DFT results

Calculations on AlMeCl2 adsorbed on bare monoclinic HfO2(-111) (coverage 0.76 per nm², intact) with r2SCAN+rVV10 (remark: not checked against measurements; counts from the monomer, though the vapour can be largely dimers) yield an adsorption energy (negative if bound) of -3.44 eV.

Calculations on Ti(OiPr)4 adsorbed on Ge(100)-(2×1), with one Cl on each dimer atom (associative (non-dissociative) adsorption at 0.39 nm⁻²) with HSE06-D3//r2SCAN+rVV10 (remark: not checked against measurements) yield an adsorption energy (negative if bound) of -0.80 eV.

Calculations on RuO4 on the unpassivated (10-10) face of wurtzite ZnO (associative (non-dissociative) adsorption at 0.75 nm⁻²) with RPBE-D3//r2SCAN+rVV10 (remark: not checked against measurements; the gap nearly closes, so it's sensitive to the cell and method) yield an adsorption energy (negative if bound) of -1.16 eV.

With r2SCAN+rVV10, we obtain for bis(dimethylamino)dimethylsilane on bare palladium (111) (associative (non-dissociative) adsorption at 0.95 nm⁻²) (remark: this method missed its lab check) an adsorption energy (negative if bound) of -1.96 eV.

With optB88-vdW//rev-vdW-DF2, we obtain for CoCl2 adsorbed on Co/Si-terminated CoSi(100) precovered with 15.4 H per nm² (1.17 nm² cell) (remark: the same calculation in rev-vdW-DF2 missed its lab check on clean surfaces) an adsorption energy E_ads (negative = bound) of -2.76 eV and a shift in adsorption energy vs. the clean surface (positive if weaker) of 1.09 eV.

With HSE06-D3//r2SCAN+rVV10, we obtain for EtOH adsorbed on fluorinated rutile GeO2(110), with 5.6 terminal F and 5.6 bridging F per nm² (associative (non-dissociative) adsorption at 0.93 nm⁻²) (remark: not checked against measurements; the gap nearly closes, so it's sensitive to the cell and method; depends on the slab's thickness) an adsorption energy (negative if bound) of -0.44 eV.

Calculations on SiH2(NHtBu)2 adsorbed on bare rutile TiO2(110) (coverage 0.65 per nm², intact) with HSE06-D3//r2SCAN+rVV10 (remark: not checked against measurements; depends on the slab's thickness; at best metastable, as a reacted form is lower in r2SCAN+rVV10) yield an adsorption energy (negative if bound) of -2.31 eV.

With RPBE-D3//r2SCAN+rVV10, we obtain for Ta(NMe2)5 adsorbed on fluorinated bixbyite In2O3(111), with 3.4 bridging F per nm² (coverage 0.56 per nm², intact) (remark: not checked against measurements; a bond of the surface opens) an adsorption energy (negative if bound) of -1.30 eV.

With rev-vdW-DF2, we obtain for IrCp(CO)2 adsorbed on Ir(111) precovered with 5.6 NH per nm² (periodic surface cell of 1.61 square nanometres) (remark: this method missed its lab check on clean surfaces; the layer rearranges into a lower form than its reference; the layer has a lower arrangement that the search missed; the search may have missed a lower arrangement of the layer) an adsorption energy E_ads (negative = bound) of -2.45 eV.

Calculations on CoCp(CO)2 adsorbed on α-cristobalite SiO2(101) with 4.9 Si-CH3 per nm² (associative (non-dissociative) adsorption at 0.61 nm⁻²) with rev-vdW-DF2//r2SCAN+rVV10 (remark: not checked against measurements) yield an adsorption energy (negative if bound) of -0.41 eV.

Calculations on CH3 adsorbed on (110)-oriented, Al/Rh-terminated RhAl after prior adsorption of 3.0 CH2CHCH2 per nm² (periodic surface cell of 1.01 square nanometres) with optB88-vdW//rev-vdW-DF2 (remark: the same calculation in rev-vdW-DF2 missed its lab check on clean surfaces) yield an adsorption energy E_ads (negative = bound) of -1.84 eV and a shift in adsorption energy vs. the clean surface (positive if weaker) of -0.01 eV.

Calculations on SiH3Cl adsorbed on Si-terminated Mo3Si(110) precovered with 17.7 F per nm² (1.35 nm² cell) with rev-vdW-DF2 (remark: this method missed its lab check on clean surfaces; the surface itself rearranges) yield an adsorption energy E_ads (negative = bound) of -0.26 eV.

With r2SCAN+rVV10//rev-vdW-DF2, we obtain for NH3 on (0001)-oriented ruthenium with a preadsorbed MeCp density of 1.9 × 10¹⁴ cm⁻² (periodic surface cell of 1.59 square nanometres) (remark: the same calculation in rev-vdW-DF2 missed its lab check on clean surfaces) an adsorption energy E_ads (negative = bound) of -0.92 eV.

With RPBE//rev-vdW-DF2, we obtain for a single Cl atom bound to the Si-terminated tetragonal WSi2(112) slab already carrying 12.9 O adatoms per nm² (periodic surface cell of 1.24 square nanometres) (remark: the same calculation in rev-vdW-DF2 missed its lab check on clean surfaces; the surface itself rearranges; may include a further rebuilding of the surface) an adsorption energy E_ads (negative = bound) of -3.26 eV and a shift in adsorption energy vs. the clean surface (positive if weaker) of 0.23 eV.

With rev-vdW-DF2, we obtain for SiH2Cl2 adsorbed on Si-terminated IrSi(011) (axes b < a < c) precovered with 2.5 CH2CHCH2 per nm² (periodic surface cell of 1.57 square nanometres) (remark: this method missed its lab check on clean surfaces) an adsorption energy E_ads (negative = bound) of -0.37 eV.

With rev-vdW-DF2, we obtain for AlCpI2 adsorbed on Al/Cu-terminated θ-CuAl2(101) (remark: this method missed its lab check) an adsorption energy E_ads (negative = bound) of -1.96 eV and a formation energy referenced to solid Al and gas-phase CH4, HI and H2 of 1.92 eV.

Calculations on SiH3Cl adsorbed on Ni-terminated δ-Ni2Si(100) (axes b < a < c) precovered with 22.9 Ni per nm² (periodic surface cell of 1.05 square nanometres) with optB88-vdW//rev-vdW-DF2 (remark: the same calculation in rev-vdW-DF2 missed its lab check on clean surfaces; an adsorbed state may be short-lived; it may split as it lands) yield an adsorption energy E_ads (negative = bound) of -1.73 eV and a shift in adsorption energy vs. the clean surface (positive if weaker) of -0.03 eV.

With r2SCAN+rVV10//rev-vdW-DF2, we obtain for CH2CCH2 on Hf/N-terminated HfN(100) (remark: the same calculation in rev-vdW-DF2 missed its lab check) an adsorption energy E_ads (negative = bound) of -2.50 eV and an E_f (vs. CH4(g), H2(g)) of 2.70 eV.

Calculations on Al(C2H5)3* on RuAl(100) (Al-terminated) with 5.6 Cl per nm² pre-adsorbed (periodic surface cell of 1.07 square nanometres) with r2SCAN+rVV10//rev-vdW-DF2 (remark: the same calculation in rev-vdW-DF2 missed its lab check on clean surfaces; the search may have missed a lower arrangement of the layer) yield an adsorption energy E_ads (negative = bound) of -1.97 eV.

Calculations on MoO2Cl2 adsorption on GaN(10-10) bearing Ga–NH2 and N–H terminations, one per top atom (associative (non-dissociative) adsorption at 1.01 nm⁻²) with ωB97M-V//r2SCAN+rVV10 (remark: not checked against measurements) yield an adsorption energy (negative if bound) of -1.78 eV.

With rev-vdW-DF2, we obtain for I adsorbed as a single atom on Rh(111) carrying 2.5 CH3C(NCH3)2 fragments/nm² (1.57 nm² cell, Me-amd: N,N'-dimethylacetamidinate) (remark: this method missed its lab check on clean surfaces) an adsorption energy E_ads (negative = bound) of -3.43 eV.

With RPBE-D3//r2SCAN+rVV10, we obtain for Hf(NMe2)4 adsorbed on AlN(10-10), with one F on each top Al and one H on each top N (coverage 1.08 per nm², intact) (remark: not checked against measurements) an adsorption energy (negative if bound) of -0.59 eV.

Calculations on CH4 adsorbed on Si-terminated PtSi(011) (axes b < a < c) precovered with 3.8 CH3 per nm² (periodic surface cell of 1.58 square nanometres) with optB88-vdW//rev-vdW-DF2 (remark: the same calculation in rev-vdW-DF2 missed its lab check on clean surfaces) yield an adsorption energy E_ads (negative = bound) of -0.23 eV and a shift in adsorption energy vs. the clean surface (positive if weaker) of -0.04 eV.

With optB88-vdW//rev-vdW-DF2, we obtain for SiH3CH3 adsorbed on the N(CH3)2-precovered Si-terminated NbSi2(10-12) surface (3.9 N(CH3)2/nm²) (periodic surface cell of 1.53 square nanometres) (remark: the same calculation in rev-vdW-DF2 missed its lab check on clean surfaces; an adsorbed state may be short-lived) an adsorption energy E_ads (negative = bound) of -0.40 eV.